First-principles data

r2SCAN with HSE06 band edges gives c-BN(110) covered by vanadium nitride (remark: this method failed its lab check) a barrier height Φ_Bn of 3.20 eV and a barrier height Φ_Bp of 2.58 eV. r2SCAN+rVV10 with HSE06 band edges predicts that Fd-3m lanthanum hafnate (110) covered by I41/amd titanium dioxide (101) has a valence band lineup (TiO2 measured from La2Hf2O7) of -0.31 eV and a conduction band lineup (TiO2 measured from La2Hf2O7) of -2.62 eV. r2SCAN+rVV10 gives Fm-3m silver(100) on top of P42/m palladium sulfide (001) (remark: this method failed a lab check: work of separation) an ideal work of separation of 1.65 J m-2. r2SCAN+rVV10 gives bilayer Ti2PS2 an out-of-plane interlayer force constant per unit area of 72.3 GPa/nm, a tangential interface stiffness (K_t) of 20.7 GPa/nm and an interlayer gap between outermost atomic planes of 2.921 Å. HSE06 + spin-orbit coupling gives the GaAs1−xPx (x = 0.1875)/germanium heterojunction on Ge(110) (remark: this method failed a lab check: barrier for electrons) a conduction band lineup (Ge measured from GaAs0.8125P0.1875) of -0.080 eV. r2SCAN+rVV10 predicts that Pm-3m NdZn(111) on top of P-3m1 hafnium ditelluride (0001) has an ideal work of separation of 1.24 J m-2, a minimum distance across the interface d_min of 3.06 Å and a ΔΦ (NdZn relative to HfTe2) of -2.29 eV. r2SCAN with HSE06 band edges predicts that zinc oxide (0001) covered by Zr2Ni (remark: this method failed its lab check) has a barrier height Φ_Bn of 0.16 eV and a barrier height Φ_Bp of 2.34 eV. r²SCAN gives H-terminated diamond(001) covered by ZrVSi an interfacial energy of 1.82 J m-2.